Computed values

compound & space group & case & functional & remark & result \\
\hline
TiTaAl4 & Amm2 & (010) surface, 3.9 Å film & DFT-LDA & - & density of states within about 0.2 eV of the Fermi level 0.718 states/eV per atom \\
ZrN (10$\bar{1}$0) & P6$_3$/mmc & t$_{film}$ = 5.5 Å & DFT (PBE) & - & density of states within about 0.2 eV of the Fermi level 0.411 states/eV per atom \\
TaNbCN & Cm & (010) surface, 6.0 Å film & r2SCAN meta-GGA & - & density of states within about 0.2 eV of the Fermi level 0.615 states/eV per atom \\
Sc2BC2 & I4/mmm & (110) surface, 9.4 Å film & DFT (PBE) & - & density of states within about 0.2 eV of the Fermi level 0.315 states/eV per atom \\
Ag$_2$Li$_3$ (110) & P4/mmm & t$_{film}$ = 8.9 Å & DFT (PBEsol) & doubtful & density of states within about 0.2 eV of the Fermi level 0.330 states/eV per atom \\
NiPdFeMn & P4mm & - & DFT (PBEsol) & - & density of states within about 0.2 eV of the Fermi level 0.724 states/eV per atom; mean Fermi velocity 3.485 10⁵ m/s; spin polarisation near the Fermi level -46.16 %; largest spin moment on one atom 3.345 μB \\
PdAsSe (110) & P2$_1$3 & t$_{film}$ = 12.9 Å & WC & - & density of states within about 0.2 eV of the Fermi level 0.409 states/eV per atom \\
Sn$_8$AuPt (100) & C222 & t$_{film}$ = 12.9 Å & optB86b-vdW & doubtful: the cells may differ in a second way, such as a distortion that only some of them made, so their differences needn't come from the stated change & density of states within about 0.2 eV of the Fermi level 0.458 states/eV per atom \\
HfTaNbC3 & Imm2 & (010) surface, 4.5 Å film & DFT (PBE) & - & density of states within about 0.2 eV of the Fermi level 0.375 states/eV per atom \\
MoTiC$_2$ & R$\bar{3}$m & - & WC & - & density of states within about 0.2 eV of the Fermi level 0.337 states/eV per atom; mean Fermi velocity 5.187 10⁵ m/s \\
Hg$_2$Mg & I4/mmm & - & DFT (PBEsol) & - & density of states within about 0.2 eV of the Fermi level 0.274 states/eV per atom; mean Fermi velocity 10.31 10⁵ m/s \\
3R-NbSe$_2$ & R3m & - & MS2 & - & density of states within about 0.2 eV of the Fermi level 0.848 states/eV per atom; mean Fermi velocity 2.621 10⁵ m/s \\
hR6-CaSi$_2$ & - & - & RPBE & - & density of states within about 0.2 eV of the Fermi level 0.168 states/eV per atom \\
Al$_2$PtCo & Pmc2$_1$ & - & r2SCAN meta-GGA & - & density of states within about 0.2 eV of the Fermi level 0.549 states/eV per atom \\
B2 AgSc (110) & Pm$\bar{3}$m & t$_{film}$ = 12.2 Å & DFT (PBE) & - & density of states within about 0.2 eV of the Fermi level 1.063 states/eV per atom \\
Pd & - & (311) film, about 10 Å thick, with Cu for the outermost Pd & DFT (PBEsol) & - & density of states within about 0.2 eV of the Fermi level 1.661 states/eV per atom \\
CuOsZr$_2$ & P4/mmm & - & DFT (PBEsol) & - & density of states within about 0.2 eV of the Fermi level 0.805 states/eV per atom; mean Fermi velocity 3.275 10⁵ m/s \\
AuPt & - & (110)-cut slab, ~12 Å thick ({100} of the parent cubic lattice), outermost Au replaced by Ag & DFT (PBE) & doubtful & density of states within about 0.2 eV of the Fermi level 0.774 states/eV per atom \\
Al2Cu & Immm & (110) surface, 11.3 Å film & DFT (PBE) & - & density of states within about 0.2 eV of the Fermi level 0.361 states/eV per atom \\
HfSeTe & P3m1 & - & rSCAN & - & density of states within about 0.2 eV of the Fermi level 0.144 states/eV per atom \\
W (111) & - & t$_{film}$ = 5.5 Å & r2SCAN meta-GGA & - & density of states within about 0.2 eV of the Fermi level 0.680 states/eV per atom \\
ZrHf$_2$CN$_2$ (10$\bar{1}$0) & P$\bar{3}$m1 & t$_{film}$ = 5.6 Å & optB88-vdW & - & density of states within about 0.2 eV of the Fermi level 0.502 states/eV per atom \\
TiHfN (010) & Cmmm & t$_{film}$ = 3.7 Å & DFT (PBE) & - & density of states within about 0.2 eV of the Fermi level 1.004 states/eV per atom \\
ordered Ta$_{0.5}$Nb$_{0.5}$N (010) & Pmm2 & t$_{film}$ = 10.3 Å & DFT (PBEsol) & - & density of states within about 0.2 eV of the Fermi level 0.410 states/eV per atom \\